Calculated properties

| crystal | case | functional | remark | nearest-neighbor distance of the projectile at t = 1.3 fs [Å] | nearest-neighbor distance of the projectile at t = 16.5 fs [Å] | nearest-neighbor distance of the projectile at t = 30.6 fs [Å] | nearest-neighbor distance of the projectile at t = 44.8 fs [Å] | nearest-neighbor distance of the projectile at t = 59 fs [Å] | nearest-neighbor distance of the projectile at t = 74.2 fs [Å] |
|---|---|---|---|---|---|---|---|---|---|
| clean (111)-oriented platinum surface | one impact of a neutral 14.3 eV Xe atom, incident at 45° from the normal, on a line that passes 1.69 Å from Pt at the top and 0.41 Å from Pt at the top, slab at 0 K, depths below the host's highest atom, negative above it | r2SCAN molecular dynamics | one trajectory, not a mean | 4.45 | 4.05 | 3.47 | 2.91 | 2.42 | 2.10 |